Simulation summary

When the dissociation of adsorbed WOI2 into adsorbed WI2 and O on W(110) is calculated with rev-vdW-DF2 (remark: further bonds break past the saddle), the breaking W-O bond distance at the TS is 2.37 angstrom, the rigid-slab imaginary frequency at the first-order saddle point, given as a positive number is 24 cm^-1, the net Bader charge of the adsorbate at the transition state is -1.31 e and the ZPE correction to Ea,fwd is -0.01 eV.
We ran rev-vdW-DF2 on W(OH)* dissociation to W* + OH* over the Si-terminated tetragonal WSi2(112) slab and found that its breaking W-O bond distance at the TS is 2.27 angstrom, its rigid-slab imaginary frequency at the first-order saddle point, given as a positive number is 192 cm^-1, its net Bader charge of the adsorbate at the transition state is -0.34 e and its ZPE correction to Ea,fwd is -0.01 eV.